Relaxed structures from a DFT study of Fe on In's site at the P core of the 90° Shockley partial in InP (F-43m)

They can include metastable forms and reference structures, such as a clean host or a free molecule. Learned potentials proposed many of the starting structures, and made any amorphous part.

The defect in the dipole's cell (FeIn287P288, net moment 3 μB), relaxed in r2SCAN:
576
Lattice="20.4103 -20.5032 0.021 22.9027 20.5032 -0.0398 0 0 16.707" pbc="T T T"
P 11.42 -10.681 0.022
P 21.138 -7.264 0.003
P 28.308 -7.261 0.002
In 8.95 -6.38 0.011
In 23.547 -6.399 0.001
In 30.71 -6.421 0.025
P 30.798 -3.858 0.01
P 37.68 -3.899 0.026
P 8.852 -3.821 0.005
P 23.697 -3.838 -0.004
In 3.953 -2.986 0.002
In 18.928 -2.988 0.001
P 19.341 -0.45 0.007
In 1.079 0.424 0.011
In 8.181 0.41 0.002
P 36.877 2.927 -0.008
P 22.067 2.988 -0.008
In 39.286 3.836 -0.022
In 17.381 3.905 -0.006
In 24.488 3.863 -0.012
P 17.441 6.446 0.005
P 24.598 6.418 -0.006
P 31.886 6.356 0.037
In 34.316 7.232 0
In 19.834 7.286 -0.005
In 27.021 7.261 -0.001
P 12.65 9.801 -0.014
P 19.84 9.836 0.004
P 27.052 9.823 -0.007
In 15.045 10.64 0.033
In 22.235 10.698 -0.008
In 29.473 10.675 0.006
P 29.439 13.24 -0.018
P 22.177 13.254 -0.011
In 17.386 14.058 0.009
In 24.581 14.103 -0.021
P 24.447 16.66 -0.036
In 19.633 17.501 -0.026
P 3.515 -0.447 0.058
In 31.88 3.774 0.116
P 15.007 13.185 0.09
In 14.55 0.597 0.196
In 33.204 -3.063 0.292
P 33.972 -0.611 0.913
In 12.037 0.627 1.414
P 12.742 -3.711 1.938
P 36.019 -0.524 1.882
In 12.67 -6.3 2.034
P 30.056 -0.496 2.004
In 25.39 0.445 1.992
P 11.432 3.061 1.993
In 6.76 3.89 2.016
In 13.795 3.962 2.037
In 9.067 7.292 2.027
P 17.616 -17.519 2.098
In 20.017 -16.66 2.098
P 19.908 -14.102 2.093
P 27.09 -14.067 2.071
In 15.025 -13.281 2.103
In 22.309 -13.244 2.09
P 15.036 -10.695 2.093
P 22.284 -10.687 2.088
P 29.453 -10.673 2.078
In 31.864 -9.884 2.088
In 10.218 -9.778 2.113
In 17.461 -9.833 2.096
In 24.682 -9.822 2.089
P 17.518 -7.263 2.1
P 24.723 -7.267 2.087
P 31.855 -7.349 2.094
P 10.232 -7.187 2.097
In 19.944 -6.409 2.094
In 27.123 -6.419 2.085
P 27.232 -3.862 2.075
P 5.216 -3.826 2.101
P 20.1 -3.847 2.098
In 22.526 -2.97 2.081
In 29.631 -3.035 2.09
In 36.533 -3.043 2.141
In 7.639 -2.949 2.129
In 15.275 -2.942 2.063
P 15.858 -0.443 2.144
P 22.943 -0.428 2.06
In 4.757 0.431 2.114
In 18.247 0.427 2.124
In 40.788 0.424 2.096
P 4.399 2.978 2.07
P 18.497 2.981 2.086
P 25.709 2.992 2.063
In 35.585 3.679 2.121
In 28.168 3.82 2.071
In 20.895 3.853 2.085
P 35.512 6.292 2.073
P 21.001 6.41 2.086
P 28.244 6.389 2.081
P 13.843 6.49 2.08
In 30.682 7.23 2.132
In 16.251 7.275 2.093
In 23.403 7.279 2.084
P 16.246 9.816 2.116
P 23.433 9.838 2.082
P 30.706 9.814 2.094
In 18.637 10.673 2.093
In 25.845 10.693 2.08
P 18.583 13.221 2.097
P 25.807 13.255 2.07
In 20.965 14.1 2.081
In 28.222 14.114 2.072
P 20.828 16.651 2.069
In 23.212 17.515 2.052
P 22.815 20.058 2.058
In 34.236 -6.512 2.225
P 7.227 -0.401 2.212
P 33.044 2.884 2.247
P 34.193 -3.978 2.408
In 32.373 0.412 2.631
P 12.178 -0.393 3.853
Fe 37.061 0.391 3.949
In 28.841 0.428 4.037
In 11.607 -2.901 4.093
P 26.45 -0.439 4.13
P 39.409 -0.416 4.071
P 36.842 2.779 4.145
P 14.906 2.984 4.121
P 7.914 3.124 4.145
In 39.217 3.782 4.126
In 10.305 3.964 4.091
P 10.262 6.495 4.121
P 24.437 16.648 4.142
P 21.232 -17.523 4.179
In 23.622 -16.657 4.178
P 16.262 -14.141 4.179
P 23.506 -14.105 4.178
In 18.676 -13.27 4.178
In 25.897 -13.248 4.17
P 11.422 -10.689 4.192
P 18.672 -10.703 4.177
P 25.856 -10.698 4.174
In 28.251 -9.865 4.169
In 13.834 -9.778 4.171
In 21.083 -9.84 4.176
P 21.14 -7.279 4.175
P 28.252 -7.326 4.175
P 13.861 -7.188 4.151
In 30.665 -6.585 4.187
In 16.313 -6.374 4.184
In 23.545 -6.406 4.172
In 9.026 -6.272 4.19
P 30.647 -4.065 4.163
P 37.707 -3.901 4.216
P 16.431 -3.808 4.192
P 23.69 -3.849 4.167
P 9.052 -3.66 4.189
In 3.936 -2.999 4.181
In 18.901 -2.971 4.18
In 26.097 -2.985 4.161
In 40.032 -2.916 4.156
P 3.546 -0.453 4.17
P 19.35 -0.437 4.237
In 1.126 0.427 4.153
In 14.639 0.423 4.199
In 21.786 0.436 4.177
P 29.361 2.947 4.182
P 22.083 2.987 4.166
In 17.308 3.835 4.166
In 24.504 3.855 4.154
P 31.883 6.343 4.241
P 17.404 6.392 4.182
P 24.614 6.418 4.165
In 34.318 7.221 4.161
In 12.661 7.305 4.168
In 19.802 7.253 4.174
In 27.036 7.275 4.165
P 12.643 9.838 4.175
P 19.826 9.808 4.177
P 27.077 9.845 4.164
In 15.053 10.628 4.212
In 22.221 10.68 4.171
In 29.5 10.719 4.174
P 22.172 13.236 4.164
P 29.502 13.303 4.157
In 17.395 14.062 4.19
In 24.572 14.093 4.157
In 8.259 0.615 4.321
In 31.867 3.757 4.334
P 15.029 13.161 4.265
In 32.937 -3.117 4.477
P 32.269 -0.632 5.111
In 10.966 0.626 5.816
P 30.193 -0.629 5.945
P 36.221 -0.432 6
In 40.772 0.412 6.098
P 17.593 -17.528 6.249
In 29.595 -3.12 6.238
In 25.361 0.459 6.245
P 4.395 2.988 6.248
P 11.424 3.089 6.195
In 20.888 3.842 6.25
In 35.67 3.805 6.213
In 13.844 3.879 6.236
In 28.134 3.851 6.242
P 13.833 6.428 6.244
P 35.56 6.378 6.245
In 9.069 7.29 6.224
P 25.803 13.244 6.243
In 20.967 14.107 6.245
In 28.217 14.098 6.241
P 20.827 16.661 6.215
In 23.213 17.526 6.225
P 22.832 20.072 6.186
In 20.002 -16.671 6.26
P 19.898 -14.111 6.268
P 27.089 -14.061 6.27
In 22.302 -13.254 6.267
In 15.067 -13.237 6.26
P 15.052 -10.665 6.254
P 22.277 -10.694 6.267
P 29.454 -10.671 6.261
In 31.859 -9.862 6.29
In 10.22 -9.784 6.28
In 17.477 -9.824 6.262
In 24.674 -9.829 6.259
P 17.531 -7.261 6.257
P 24.71 -7.276 6.263
P 31.853 -7.325 6.299
P 10.231 -7.192 6.279
In 19.955 -6.409 6.262
In 27.112 -6.445 6.265
In 12.67 -6.312 6.261
P 20.107 -3.852 6.256
P 27.199 -3.892 6.261
P 5.207 -3.845 6.262
P 12.737 -3.719 6.261
In 7.628 -2.965 6.262
In 22.532 -2.978 6.258
In 36.509 -2.969 6.263
In 15.248 -2.917 6.299
P 7.065 -0.446 6.311
P 22.95 -0.439 6.261
In 4.656 0.436 6.267
In 18.1 0.433 6.303
P 18.477 2.977 6.257
P 25.69 3.003 6.253
In 6.761 3.898 6.27
P 20.997 6.402 6.259
P 28.234 6.412 6.261
In 16.234 7.256 6.273
In 23.403 7.268 6.251
In 30.67 7.255 6.303
P 16.242 9.801 6.298
P 23.433 9.828 6.256
P 30.701 9.832 6.269
In 18.636 10.657 6.267
In 25.845 10.682 6.252
P 18.592 13.203 6.266
In 34.246 -6.505 6.366
P 15.623 -0.373 6.404
P 33.235 2.923 6.421
P 34.206 -3.965 6.478
In 33.93 0.445 6.76
P 10.539 -0.466 8.089
In 37.359 0.389 8.117
In 29.142 0.434 8.185
P 21.22 -17.524 8.348
In 25.891 -13.199 8.346
P 25.875 -10.652 8.348
In 13.843 -9.811 8.349
In 28.278 -9.812 8.346
P 13.894 -7.235 8.326
In 16.335 -6.401 8.349
P 37.685 -3.915 8.337
P 16.483 -3.844 8.344
P 23.698 -3.838 8.349
In 18.931 -2.988 8.35
In 26.107 -2.958 8.341
In 11.28 -2.947 8.267
P 19.35 -0.451 8.339
P 39.754 -0.453 8.272
P 26.647 -0.431 8.259
In 1.113 0.425 8.331
In 21.76 0.441 8.327
P 36.874 2.928 8.327
P 7.933 2.998 8.337
P 22.069 2.989 8.343
P 29.398 2.975 8.307
P 15.004 3.107 8.345
In 39.285 3.837 8.311
In 10.286 3.926 8.313
In 24.489 3.864 8.339
P 24.598 6.42 8.347
P 10.255 6.463 8.309
In 34.315 7.229 8.335
In 12.66 7.265 8.335
P 12.65 9.802 8.341
P 27.052 9.825 8.347
In 22.237 10.7 8.344
P 29.439 13.241 8.339
P 22.181 13.256 8.335
In 17.391 14.046 8.345
In 24.585 14.107 8.332
P 24.456 16.664 8.312
In 19.634 17.498 8.316
In 23.611 -16.659 8.357
P 16.278 -14.1 8.356
P 23.511 -14.1 8.353
In 18.694 -13.246 8.357
P 11.419 -10.683 8.373
P 18.674 -10.681 8.357
In 21.088 -9.826 8.355
P 21.139 -7.264 8.357
P 28.307 -7.26 8.354
In 8.951 -6.387 8.372
In 23.548 -6.399 8.354
In 30.708 -6.423 8.375
P 30.792 -3.859 8.362
P 8.856 -3.826 8.374
In 3.962 -2.983 8.359
P 3.563 -0.437 8.389
In 8.169 0.437 8.426
In 17.383 3.907 8.353
P 31.887 6.348 8.387
P 17.442 6.448 8.36
In 19.835 7.288 8.351
In 27.021 7.262 8.351
P 19.841 9.837 8.358
In 15.045 10.641 8.386
In 29.473 10.675 8.359
P 15.007 13.185 8.44
In 31.886 3.763 8.45
In 33.198 -3.072 8.632
In 14.547 0.596 8.553
P 33.957 -0.604 9.226
In 12.062 0.602 9.831
P 36.023 -0.625 10.079
P 12.758 -3.729 10.289
In 25.389 0.446 10.342
P 17.624 -17.507 10.436
In 20.032 -16.653 10.441
P 19.913 -14.097 10.443
P 27.08 -14.052 10.422
In 15.031 -13.275 10.446
In 22.316 -13.242 10.442
P 15.037 -10.691 10.445
P 22.286 -10.685 10.441
P 29.449 -10.669 10.433
In 31.861 -9.888 10.444
In 17.463 -9.829 10.447
In 24.684 -9.82 10.441
P 31.848 -7.353 10.447
P 24.723 -7.265 10.44
In 19.945 -6.406 10.446
In 27.123 -6.417 10.438
In 12.674 -6.313 10.385
P 27.231 -3.86 10.429
In 22.526 -2.968 10.433
In 29.63 -3.036 10.445
In 15.285 -2.932 10.414
P 30.058 -0.497 10.357
P 22.943 -0.427 10.409
In 40.851 0.447 10.378
P 4.386 2.978 10.423
P 11.428 3.042 10.378
P 18.508 2.984 10.439
P 25.71 2.993 10.414
In 35.556 3.709 10.416
In 28.17 3.821 10.421
In 6.74 3.909 10.399
In 20.902 3.858 10.438
In 13.79 3.952 10.408
P 35.51 6.31 10.419
P 21.004 6.414 10.441
P 28.245 6.389 10.433
P 13.843 6.482 10.439
In 9.06 7.297 10.392
In 16.249 7.273 10.449
In 23.406 7.282 10.438
P 23.435 9.841 10.436
P 30.707 9.812 10.447
In 18.636 10.674 10.447
In 25.846 10.696 10.435
P 18.582 13.224 10.446
P 25.809 13.258 10.425
In 20.969 14.091 10.429
In 28.224 14.119 10.43
P 20.836 16.645 10.408
In 23.221 17.512 10.4
P 22.855 20.06 10.385
In 10.218 -9.779 10.466
P 17.518 -7.259 10.452
P 10.233 -7.188 10.457
P 5.219 -3.822 10.459
P 20.099 -3.844 10.45
In 36.523 -3.134 10.451
In 7.64 -2.928 10.498
P 15.903 -0.442 10.472
In 4.768 0.432 10.483
In 18.278 0.427 10.461
In 30.683 7.227 10.48
P 16.246 9.816 10.469
In 34.229 -6.525 10.575
P 7.221 -0.387 10.614
P 33.041 2.881 10.6
P 34.17 -3.99 10.758
In 32.373 0.408 10.986
P 12.323 -0.427 12.208
In 37.088 0.421 12.346
In 11.638 -2.893 12.444
P 39.575 -0.435 12.405
In 28.837 0.428 12.389
P 21.223 -17.519 12.533
In 23.617 -16.659 12.536
P 16.276 -14.108 12.532
P 23.504 -14.105 12.532
In 18.695 -13.252 12.531
In 25.895 -13.244 12.529
P 11.423 -10.688 12.547
P 18.677 -10.689 12.531
P 25.854 -10.694 12.529
In 28.249 -9.862 12.525
In 13.836 -9.778 12.526
In 21.09 -9.833 12.53
P 21.141 -7.273 12.529
P 28.251 -7.323 12.529
P 13.863 -7.19 12.507
In 30.664 -6.585 12.541
In 16.312 -6.37 12.537
In 23.547 -6.403 12.527
In 9.029 -6.25 12.547
P 30.647 -4.064 12.52
P 16.432 -3.804 12.546
P 23.689 -3.846 12.521
In 3.93 -2.996 12.537
In 18.901 -2.967 12.533
In 26.096 -2.984 12.516
P 3.529 -0.452 12.522
P 26.446 -0.437 12.483
In 1.123 0.433 12.503
In 21.791 0.437 12.53
P 29.359 2.947 12.535
P 14.926 2.974 12.476
P 22.088 2.988 12.519
P 36.851 2.966 12.496
P 7.874 3.108 12.496
In 17.315 3.837 12.518
In 39.289 3.832 12.48
In 10.262 3.949 12.473
In 24.508 3.857 12.507
P 17.409 6.394 12.535
P 24.616 6.42 12.518
P 10.257 6.488 12.475
In 34.314 7.225 12.515
In 12.655 7.298 12.526
In 19.804 7.258 12.528
In 27.038 7.277 12.518
P 12.642 9.835 12.529
P 19.824 9.813 12.534
P 27.08 9.847 12.517
In 22.221 10.68 12.525
In 29.503 10.724 12.526
P 22.17 13.236 12.518
P 29.508 13.308 12.511
In 17.395 14.055 12.544
In 24.571 14.091 12.511
P 24.432 16.646 12.495
In 19.638 17.529 12.487
P 37.702 -3.896 12.561
P 9.064 -3.639 12.552
P 19.357 -0.434 12.59
In 14.717 0.403 12.55
P 31.882 6.344 12.594
In 15.052 10.625 12.566
P 15.027 13.161 12.618
In 8.348 0.59 12.734
In 31.86 3.762 12.685
In 32.935 -3.117 12.841
P 32.264 -0.628 13.477
In 10.838 0.593 13.989
P 30.183 -0.629 14.299
P 36.14 -0.492 14.508
In 40.806 0.432 14.51
P 11.434 3.037 14.527
P 22.843 20.071 14.546
P 17.599 -17.517 14.616
In 20.013 -16.664 14.622
P 19.901 -14.105 14.624
P 27.081 -14.062 14.629
In 22.307 -13.252 14.623
In 15.073 -13.232 14.625
P 15.053 -10.66 14.612
P 22.278 -10.692 14.622
P 29.45 -10.672 14.614
In 31.855 -9.867 14.643
In 10.22 -9.781 14.635
In 17.479 -9.819 14.618
In 24.676 -9.829 14.617
P 17.529 -7.257 14.612
P 24.71 -7.275 14.619
P 10.232 -7.19 14.63
In 19.954 -6.406 14.617
In 27.112 -6.445 14.621
In 12.67 -6.309 14.618
P 5.197 -3.852 14.614
P 27.197 -3.892 14.616
P 20.105 -3.848 14.612
P 12.74 -3.721 14.623
In 29.594 -3.123 14.596
In 22.53 -2.976 14.613
In 36.512 -3.036 14.639
In 7.605 -2.93 14.613
P 22.944 -0.436 14.621
In 4.607 0.425 14.644
In 25.356 0.46 14.601
P 4.377 2.982 14.609
P 18.485 2.977 14.61
P 25.689 3.004 14.608
In 20.892 3.843 14.603
In 35.645 3.832 14.634
In 6.745 3.893 14.606
In 13.823 3.865 14.575
In 28.133 3.851 14.598
P 13.837 6.419 14.594
P 21 6.402 14.612
P 28.234 6.412 14.615
P 35.558 6.396 14.606
In 9.062 7.289 14.572
In 16.232 7.255 14.624
In 23.405 7.268 14.605
P 23.432 9.827 14.61
P 30.702 9.833 14.622
In 18.632 10.663 14.623
In 25.844 10.679 14.605
P 18.585 13.213 14.63
P 25.799 13.24 14.597
In 20.967 14.098 14.604
In 28.213 14.096 14.592
P 20.828 16.654 14.582
In 23.214 17.522 14.582
P 31.847 -7.33 14.654
In 34.24 -6.518 14.722
In 15.246 -2.919 14.655
P 6.975 -0.441 14.656
In 18.119 0.433 14.664
In 30.668 7.258 14.659
P 16.241 9.801 14.652
P 34.194 -3.979 14.839
P 15.655 -0.38 14.774
P 33.221 2.933 14.784
In 33.853 0.455 15.193
P 10.563 -0.443 16.36
In 29.136 0.435 16.544
In 11.268 -2.911 16.611
P 39.747 -0.451 16.644
P 26.642 -0.431 16.614
In 37.345 0.381 16.59
In 10.289 3.915 16.612
P 21.215 -17.522 16.715
In 23.608 -16.659 16.714
P 16.278 -14.101 16.718
P 23.51 -14.1 16.712
In 18.694 -13.245 16.716
In 25.892 -13.204 16.704
P 18.674 -10.681 16.712
P 25.875 -10.655 16.707
In 13.842 -9.807 16.709
In 21.087 -9.826 16.71
In 28.278 -9.813 16.701
P 13.891 -7.23 16.686
In 16.334 -6.401 16.706
P 16.481 -3.844 16.703
In 26.105 -2.958 16.697
In 21.754 0.44 16.691
P 7.938 2.982 16.665
P 29.396 2.976 16.663
P 15.003 3.107 16.687
P 10.255 6.455 16.651
In 12.658 7.263 16.677
